Task: estimate the HSE06 result for an interstitial Ir atom in sapphire (Al2O3) (minimum-energy configuration at every charge state) (remark: not checked against measurements).
Answer: relaxation volume (charge +2, Fermi level at the valence band top) 19.0 Å³ and relaxation volume (charge +2, Fermi level at the conduction band bottom) 35.4 Å³

Q: What does r²SCAN give for Be on Ga's site next to F on N's site in wurtzite GaN (space group P63mc) (in its lowest form at each charge) (remark: not checked against measurements)?
A: The relaxation volume (charge -1, Fermi level at the valence band top) is -2.2 Å³, the relaxation volume (charge -1, Fermi level at the conduction band bottom) is -7.9 Å³, the slope of the formation energy with tensile biaxial strain in the (001) plane (charge -1, Fermi level at the valence band top) is 63 meV/%, the slope of the formation energy with tensile strain under uniaxial stress along [100] (charge -1, Fermi level at the valence band top, minimum over orientations) is -44 meV/% and the slope of the formation energy with tensile strain under uniaxial stress along [100] (charge -1, Fermi level at the valence band top, maximum over orientations) is 152 meV/%.

Task: estimate the HSE06 result for a C substitutional on O neighboring an As substitutional on Si in α-quartz SiO2 (space group P3_221) (minimum-energy configuration at every charge state) (remark: not checked against measurements).
Answer: relaxation volume (charge -1, Fermi level at the valence band top) 32.1 Å³, relaxation volume (charge -1, Fermi level at the conduction band bottom) 15.3 Å³, slope of the formation energy with tensile biaxial strain in the (001) plane (charge -1, Fermi level at the valence band top) -182 meV/%, slope of the formation energy with tensile strain under uniaxial stress along [100] (charge -1, Fermi level at the valence band top, minimum over orientations) -127 meV/% and slope of the formation energy with tensile strain under uniaxial stress along [100] (charge -1, Fermi level at the valence band top, maximum over orientations) -14 meV/%

Q: What does HSE06 give for an interstitial N atom neighboring a Ta substitutional on Hf in monoclinic HfO2 (space group P2_1/c) (minimum-energy configuration at every charge state) (remark: not checked against measurements)?
A: The relaxation volume (charge 0) is 3.3 Å³, the slope of the formation energy with tensile biaxial strain in the (001) plane (charge 0) is 71 meV/% and the slope of the formation energy with tensile strain under uniaxial stress along [100] (charge 0) is -14 meV/%.

Task: estimate the HSE06 result for a Sc substitutional on Y in cubic Y2O3 (minimum-energy configuration at every charge state) (remark: not checked against measurements).
Answer: relaxation volume (charge -1, Fermi level at the valence band top) -4.4 Å³ and relaxation volume (charge -1, Fermi level at the conduction band bottom) -9.0 Å³

Q: What does r²SCAN give for interstitial C neighboring a Ti substitutional on Si in 4H-SiC (minimum-energy configuration at every charge state) (remark: not checked against measurements)?
A: The relaxation volume (charge 0) is 15.5 Å³, the slope of the formation energy with tensile biaxial strain in the (001) plane (charge 0) is -547 meV/%, the slope of the formation energy with tensile strain under uniaxial stress along [100] (charge 0, minimum over orientations) is -268 meV/% and the slope of the formation energy with tensile strain under uniaxial stress along [100] (charge 0, maximum over orientations) is -122 meV/%.

Task: estimate the DD-r²SCAN result for a La substitutional on Zr neighboring an Al substitutional on Zr in HfZrO4 (space group Pc) (atomically ordered alloy, global-minimum geometry for each charge state q) (remark: not checked against measurements).
Answer: relaxation volume (charge -2, Fermi level at the valence band top) 9.1 Å³, relaxation volume (charge -2, Fermi level at the conduction band bottom) 4.8 Å³, slope of the formation energy with tensile biaxial strain in the (001) plane (charge -2, Fermi level at the valence band top) -146 meV/% and slope of the formation energy with tensile strain under uniaxial stress along [100] (charge -2, Fermi level at the valence band top) 4 meV/%

Task: estimate the HSE06 result for an Y substitutional on Zr neighboring an Y substitutional on Zr in tetragonal ZrSiO4 (space group I4_1/amd) (minimum-energy configuration at every charge state) (remark: the pair may not be bound; not checked against measurements).
Answer: relaxation volume (charge -2, Fermi level at the valence band top) 17.9 Å³, relaxation volume (charge -2, Fermi level at the conduction band bottom) 9.1 Å³, slope of the formation energy with tensile biaxial strain in the (001) plane (charge -2, Fermi level at the valence band top) -310 meV/% and slope of the formation energy with tensile strain under uniaxial stress along [100] (charge -2, Fermi level at the valence band top) -148 meV/%

Q: What does DD-r²SCAN give for an Ag substitutional on Zn in B4 ZnO (minimum-energy configuration at every charge state) (remark: not checked against measurements)?
A: The relaxation volume (charge -1, Fermi level at the valence band top) is 7.1 Å³, the relaxation volume (charge -1, Fermi level at the conduction band bottom) is 4.6 Å³, the slope of the formation energy with tensile biaxial strain in the (001) plane (charge -1, Fermi level at the valence band top) is -58 meV/% and the slope of the formation energy with tensile strain under uniaxial stress along [100] (charge -1, Fermi level at the valence band top) is -16 meV/%.

Q: What does HSE06 give for a S substitutional neighboring an In substitutional in c-Si (minimum-energy configuration at every charge state)?
A: The relaxation volume (charge +1, Fermi level at the valence band top) is 10.5 Å³, the relaxation volume (charge +1, Fermi level at the conduction band bottom) is 7.7 Å³, the slope of the formation energy with tensile biaxial strain in the (001) plane (charge +1, Fermi level at the valence band top) is -81 meV/%, the slope of the formation energy with tensile strain under uniaxial stress along [110] (charge +1, Fermi level at the valence band top, minimum over orientations) is -40 meV/% and the slope of the formation energy with tensile strain under uniaxial stress along [110] (charge +1, Fermi level at the valence band top, maximum over orientations) is -36 meV/%.

Task: estimate the DD-r²SCAN result for a Ta substitutional on Zr neighboring a La substitutional on Zr in monoclinic ZrO2 (space group P2_1/c) (minimum-energy configuration at every charge state) (remark: not checked against measurements).
Answer: relaxation volume (charge -1, Fermi level at the valence band top) 11.3 Å³ and relaxation volume (charge -1, Fermi level at the conduction band bottom) 11.0 Å³